[r²SCAN+U] NiPtRhO6 in P-31c: mean atoms-in-molecules (AIM) basin volume for Ni = 9.0 Å^3, mean atoms-in-molecules (AIM) basin volume for Pt = 11.6 Å^3, mean atoms-in-molecules (AIM) basin volume for Rh = 10.1 Å^3, mean atoms-in-molecules (AIM) basin volume for O = 10.7 Å^3
[r2SCAN] Ba2CuGeSi2 in Fmmm: mean atoms-in-molecules (AIM) basin volume for Ba = 27.8 Å^3, mean atoms-in-molecules (AIM) basin volume for Cu = 20.3 Å^3, mean atoms-in-molecules (AIM) basin volume for Ge = 27.7 Å^3, mean atoms-in-molecules (AIM) basin volume for Si = 25.4 Å^3
[r2SCAN] Ca5Rh2Ag2 in Cmce: mean atoms-in-molecules (AIM) basin volume for Ca = 15.3 Å^3, mean atoms-in-molecules (AIM) basin volume for Rh = 35.7 Å^3, mean atoms-in-molecules (AIM) basin volume for Ag = 40.5 Å^3
[r2SCAN] NH4AgBr3 in P-4m2: mean atoms-in-molecules (AIM) basin volume for Ag = 16.9 Å^3, mean atoms-in-molecules (AIM) basin volume for N = 16.6 Å^3, mean atoms-in-molecules (AIM) basin volume for H = 3.4 Å^3, mean atoms-in-molecules (AIM) basin volume for Br = 35.5 Å^3
[r2SCAN] Ge2Ta2O7 in Cmc2_1: mean atoms-in-molecules (AIM) basin volume for Ge = 16.1 Å^3, mean atoms-in-molecules (AIM) basin volume for Ta = 9.3 Å^3, mean atoms-in-molecules (AIM) basin volume for O = 13.5 Å^3
[r2SCAN] magnesium metaphosphate in C2/c: mean atoms-in-molecules (AIM) basin volume for Mg = 4.7 Å^3, mean atoms-in-molecules (AIM) basin volume for P = 2.8 Å^3, mean atoms-in-molecules (AIM) basin volume for O = 15.9 Å^3
[r²SCAN+rVV10] Na3Tl3HgCl8 in R-3m: mean atoms-in-molecules (AIM) basin volume for Na = 9.2 Å^3, mean atoms-in-molecules (AIM) basin volume for Tl = 31.2 Å^3, mean atoms-in-molecules (AIM) basin volume for Hg = 19.9 Å^3, mean atoms-in-molecules (AIM) basin volume for Cl = 32.4 Å^3
[r²SCAN+rVV10] Sr2Sc2Bi2S in I4/mmm: mean atoms-in-molecules (AIM) basin volume for Sr = 22.3 Å^3, mean atoms-in-molecules (AIM) basin volume for Sc = 13.1 Å^3, mean atoms-in-molecules (AIM) basin volume for Bi = 54.2 Å^3, mean atoms-in-molecules (AIM) basin volume for S = 25.3 Å^3
[r2SCAN] V4Ir2CN in P-3m1: mean atoms-in-molecules (AIM) basin volume for V = 8.4 Å^3, mean atoms-in-molecules (AIM) basin volume for Ir = 18.9 Å^3, mean atoms-in-molecules (AIM) basin volume for C = 9.9 Å^3, mean atoms-in-molecules (AIM) basin volume for N = 9.2 Å^3
[r2SCAN] SrBiIn2O6 in R3: mean atoms-in-molecules (AIM) basin volume for Sr = 16.8 Å^3, mean atoms-in-molecules (AIM) basin volume for Bi = 16.9 Å^3, mean atoms-in-molecules (AIM) basin volume for In = 12.0 Å^3, mean atoms-in-molecules (AIM) basin volume for O = 14.2 Å^3
[r²SCAN+rVV10] Sc3Te4 in C2/m: mean atoms-in-molecules (AIM) basin volume for Sc = 12.0 Å^3, mean atoms-in-molecules (AIM) basin volume for Te = 40.9 Å^3
[r²SCAN+rVV10] HgCdPo2 in R3m: mean atoms-in-molecules (AIM) basin volume for Hg = 32.4 Å^3, mean atoms-in-molecules (AIM) basin volume for Cd = 27.0 Å^3, mean atoms-in-molecules (AIM) basin volume for Po = 46.0 Å^3
[r2SCAN] Cs in Im-3m: mean atoms-in-molecules (AIM) basin volume for Cs = 120.1 Å^3
[r2SCAN] Pd3Cu3Zn2 in Pmmm: mean atoms-in-molecules (AIM) basin volume for Pd = 16.1 Å^3, mean atoms-in-molecules (AIM) basin volume for Cu = 11.8 Å^3, mean atoms-in-molecules (AIM) basin volume for Zn = 11.1 Å^3
[r²SCAN+rVV10] CsTlTiSe3 in C2/m: mean atoms-in-molecules (AIM) basin volume for Cs = 38.9 Å^3, mean atoms-in-molecules (AIM) basin volume for Tl = 33.9 Å^3, mean atoms-in-molecules (AIM) basin volume for Ti = 11.1 Å^3, mean atoms-in-molecules (AIM) basin volume for Se = 40.2 Å^3
[r²SCAN+rVV10] C15H15N3O2S in P-1: mean atoms-in-molecules (AIM) basin volume for C = 10.1 Å^3, mean atoms-in-molecules (AIM) basin volume for H = 5.9 Å^3, mean atoms-in-molecules (AIM) basin volume for O = 15.5 Å^3, mean atoms-in-molecules (AIM) basin volume for N = 12.8 Å^3, mean atoms-in-molecules (AIM) basin volume for S = 29.8 Å^3
[r2SCAN] HfTiRu in Imma: mean atoms-in-molecules (AIM) basin volume for Hf = 16.0 Å^3, mean atoms-in-molecules (AIM) basin volume for Ti = 12.2 Å^3, mean atoms-in-molecules (AIM) basin volume for Ru = 23.1 Å^3
[r2SCAN] ZrRhIr2 in P4/mmm: mean atoms-in-molecules (AIM) basin volume for Zr = 11.1 Å^3, mean atoms-in-molecules (AIM) basin volume for Rh = 15.2 Å^3, mean atoms-in-molecules (AIM) basin volume for Ir = 17.6 Å^3
[r2SCAN] YMgAu2Al2 in P-3m1: mean atoms-in-molecules (AIM) basin volume for Y = 16.2 Å^3, mean atoms-in-molecules (AIM) basin volume for Mg = 5.8 Å^3, mean atoms-in-molecules (AIM) basin volume for Au = 35.9 Å^3, mean atoms-in-molecules (AIM) basin volume for Al = 11.3 Å^3
[r²SCAN+rVV10] C6H18HgMnN4Sb2Se5 in P-1: mean atoms-in-molecules (AIM) basin volume for N = 12.2 Å^3, mean atoms-in-molecules (AIM) basin volume for H = 5.5 Å^3, mean atoms-in-molecules (AIM) basin volume for Hg = 25.4 Å^3, mean atoms-in-molecules (AIM) basin volume for Mn = 12.9 Å^3, mean atoms-in-molecules (AIM) basin volume for Sb = 27.2 Å^3, mean atoms-in-molecules (AIM) basin volume for C = 7.6 Å^3
[r²SCAN+rVV10] KFe4HC13O13 in Cc: mean atoms-in-molecules (AIM) basin volume for K = 20.4 Å^3, mean atoms-in-molecules (AIM) basin volume for Fe = 9.2 Å^3, mean atoms-in-molecules (AIM) basin volume for H = 6.3 Å^3, mean atoms-in-molecules (AIM) basin volume for C = 9.4 Å^3, mean atoms-in-molecules (AIM) basin volume for O = 18.6 Å^3
[r²SCAN+rVV10] SrY2Se3 in Immm: mean atoms-in-molecules (AIM) basin volume for Sr = 18.1 Å^3, mean atoms-in-molecules (AIM) basin volume for Y = 16.6 Å^3, mean atoms-in-molecules (AIM) basin volume for Se = 33.7 Å^3
[r²SCAN+U+rVV10] TlBaCu2Cl6 in C2/c: mean atoms-in-molecules (AIM) basin volume for Tl = 29.5 Å^3, mean atoms-in-molecules (AIM) basin volume for Ba = 26.1 Å^3, mean atoms-in-molecules (AIM) basin volume for Cu = 17.1 Å^3, mean atoms-in-molecules (AIM) basin volume for Cl = 30.8 Å^3
[r2SCAN] MgPtSc2O6 in R-3: mean atoms-in-molecules (AIM) basin volume for Mg = 4.6 Å^3, mean atoms-in-molecules (AIM) basin volume for Pt = 12.6 Å^3, mean atoms-in-molecules (AIM) basin volume for Sc = 9.0 Å^3, mean atoms-in-molecules (AIM) basin volume for O = 13.1 Å^3
[r2SCAN] La2Ir5P3 in Ibam: mean atoms-in-molecules (AIM) basin volume for La = 18.9 Å^3, mean atoms-in-molecules (AIM) basin volume for Ir = 18.9 Å^3, mean atoms-in-molecules (AIM) basin volume for P = 14.0 Å^3
[r²SCAN+rVV10] MnSbTe in P3m1: mean atoms-in-molecules (AIM) basin volume for Mn = 13.2 Å^3, mean atoms-in-molecules (AIM) basin volume for Sb = 30.2 Å^3, mean atoms-in-molecules (AIM) basin volume for Te = 31.8 Å^3
[r²SCAN+rVV10] Cs2SrBr3Cl in Immm: mean atoms-in-molecules (AIM) basin volume for Cs = 42.1 Å^3, mean atoms-in-molecules (AIM) basin volume for Sr = 18.0 Å^3, mean atoms-in-molecules (AIM) basin volume for Br = 46.7 Å^3, mean atoms-in-molecules (AIM) basin volume for Cl = 36.1 Å^3
[r2SCAN] ZnIrNbO6 in P4_2nm: mean atoms-in-molecules (AIM) basin volume for Zn = 8.7 Å^3, mean atoms-in-molecules (AIM) basin volume for Ir = 11.2 Å^3, mean atoms-in-molecules (AIM) basin volume for Nb = 9.1 Å^3, mean atoms-in-molecules (AIM) basin volume for O = 11.9 Å^3
[r²SCAN+U] YbFe4Cm3O12 in Pm: mean atoms-in-molecules (AIM) basin volume for Yb = 12.3 Å^3, mean atoms-in-molecules (AIM) basin volume for Fe = 7.3 Å^3, mean Bader volume per curium atom = 16.1 Å^3, mean atoms-in-molecules (AIM) basin volume for O = 11.9 Å^3
[r²SCAN+rVV10] Pb3Po2At2 in C2/m: mean atoms-in-molecules (AIM) basin volume for Pb = 29.2 Å^3, mean atoms-in-molecules (AIM) basin volume for Po = 45.7 Å^3, mean atoms-in-molecules (AIM) basin volume for At = 51.4 Å^3
[r2SCAN] Mg5Ga in P-6m2: mean atoms-in-molecules (AIM) basin volume for Mg = 16.9 Å^3, mean atoms-in-molecules (AIM) basin volume for Ga = 35.4 Å^3
[r2SCAN] UAu2Si2 in I4/mmm: mean atoms-in-molecules (AIM) basin volume for U = 21.5 Å^3, mean atoms-in-molecules (AIM) basin volume for Au = 20.8 Å^3, mean atoms-in-molecules (AIM) basin volume for Si = 15.3 Å^3